1. CaLa2Ni2 (100) surface [Cmmm], 6.2 Å film: r²SCAN WF 2.78 eV
2. LaTe2S [Cmcm], sheet, 2 layers: r2SCAN+D4 (remark: doubtful) WF 4.88 eV
3. Cs3Rb2AuBi2 (10-10) surface [R-3m], 9.1 Å film: r²SCAN avg. NN distance r_NN 3.313 Å, z_max − z_min of the slab's atomic positions 9.994 Å, shortest interatomic distance 2.662 Å
4. La2CuGa4Al3 [C222]: HISS average DOS within approximately ±0.4 eV of the Fermi level 0.217 states/eV per atom